{"compound": "CaHgF5", "space_group": "C2/c", "method": "r²SCAN shifted to the HSE06 gap", "nc(589 nm)": 0.82, "n(589 nm) for E ⊥ bc": 1.05, "b-axis refractive index at 589 nm": 2.28}
{"compound": "MnRh4Zn5", "space_group": "C2/m", "method": "r2SCAN", "shear modulus [GPa]": 65.3, "Young modulus [GPa]": 174, "Poisson ratio (ν)": 0.33, "density ρ [g/cm^3]": 9.77, "bulk modulus (K) [GPa]": 170, "universal anisotropy index A^U": 2.1}
{"compound": "MnPd4Bi", "space_group": "C2/m", "method": "r²SCAN with spin–orbit coupling", "magnetocrystalline anisotropy constant [MJ/m³]": 0.55, "magnetocrystalline anisotropy energy [meV per magnetic atom]": 0.34}
{"compound": "Zr(SO4)2", "space_group": "Pnma", "method": "r2SCAN", "r²SCAN bandgap excluding SOC [eV]": 4.28}